Formula	Case	Method	Remark	Result
OH-terminated α-cristobalite SiO2(101) with 4.9 OH nm⁻² as single silanols	reaction Sn-O-H* + SiH(NMe2)3 → Sn-O-SiH(NMe2)2* + HNMe2 (next cycle's ligand exchange; following O-H* + SnCl4 → O-SnCl3* + HCl and then O-SnCl3* + H2O → O-SnCl2(OH)* + HCl and then O-SnCl2(OH)* + H2O → O-SnCl(OH)2* + HCl and then O-SnCl(OH)2* + H2O → O-Sn(OH)3* + HCl; the grafted Sn is bonded to one O and one OH of the surface), lateral cell size 1.63 nm²	RPBE//r²SCAN+rVV10	not checked against measurements; includes a rearrangement of the surface; the starting surface has a lower form	adsorption energy before reaction (negative if bound) 0.32 eV
H-covered Si(110) surface, apart from the reacting sites	reaction AsH2C(CH3)3(g) → AsHC(CH3)3* + H* (dissociative adsorption) at two top atoms that face each other across a trough (bare Si and bare Si), lateral cell area of 1.25 nm²	r²SCAN+rVV10	not checked against measurements; that state lies past the path's highest saddle	adsorption energy before reaction (negative if bound) -1.12 eV
β-Si3N4(0001) with 6.0 NH2 and 6.0 NH per nm²	reaction N-H* + ZrCp(NMe2)3 → N-Zr(NMe2)3* + CpH (first ligand exchange), 1.50 nm² cell	RPBE//r²SCAN+rVV10	not checked against measurements	adsorption energy before reaction (negative if bound) 0.45 eV; reaction energy (from the separated reactants to the separated products) 1.25 eV; reaction energy (from the separated reactants to the separated products, at the best site found) 1.19 eV; reaction energy (from the separated reactants to the adsorbed products, before desorption) 1.98 eV; desorption energy of the gaseous product -0.73 eV
H-covered Ge(110) surface, apart from the reacting sites	reaction PCl3(g) → PCl2* + Cl* (dissociative adsorption) at two bonded surface atoms (bare Ge and bare Ge), lateral cell area of 1.36 nm²	HSE06-D3(BJ)//r²SCAN+rVV10 with a ωB97M-V cluster correction	not checked against measurements	adsorption energy before reaction (negative if bound) -0.59 eV; reaction energy (from the separated reactants to the product) -2.44 eV
bare Nb(110)	etch step CF4(g) → CF (on 3 Nb) + 3 F (each on 3 Nb) (CF4 breaking its C-F bond), 1.23 nm² cell	r²SCAN+rVV10	not checked against measurements	adsorption energy before reaction (negative if bound) -0.18 eV; reaction energy (from the separated reactants to the product) -7.55 eV
Ge(001) surface with a 2×1 surface unit cell and H termination	reaction GeH2(g) + H* → GeH3* (insertion in a surface bond) at a surface Sn atom next to Ge, lateral cell area of 2.56 nm²	ωB97M-V//r²SCAN+rVV10	not checked against measurements	adsorption energy before reaction (negative if bound) -0.86 eV; reaction energy (from the separated reactants to the product) -2.23 eV
ScF3(100) at its sixfold site	ligand transfer F* + SiCl2(CH3)2 → Cl* + SiFCl(CH3)2, which hands Cl to a top Sc atom (originally bonded to 6 F), 1.62 nm² cell	rev-vdW-DF2//r²SCAN+rVV10	not checked against measurements	adsorption energy before reaction (negative if bound) -0.80 eV
clean AlN(10-10)	etch step CH2F2(g) → CH2 (on 1 N) + 2 F (each on 1 Al), with the surface's Al-N formed, and Al-N parted (CH2F2 breaking its C-F bond), 0.93 nm² slab model	rev-vdW-DF2//r²SCAN+rVV10	not checked against measurements; crowded by its periodic images	adsorption energy before reaction (negative if bound) -0.82 eV; reaction energy (from the separated reactants to the product) -5.34 eV
hydroxylated α-Al2O3(0001), with 15.3 bridging OH per nm²	reaction O-H* + Al(OMe)3 → O-Al(OMe)2* + MeOH (first ligand exchange), lateral cell size 1.37 nm²	HSE06-D3(BJ)//r²SCAN+rVV10	not checked against measurements	adsorption energy before reaction (negative if bound) -2.75 eV; reaction energy (from the separated reactants to the separated products) -1.58 eV; reaction energy (from the separated reactants to the separated products, at the best site found) -2.09 eV; reaction energy (from the separated reactants to the adsorbed products, before desorption) -2.66 eV; desorption energy of the gaseous product 1.08 eV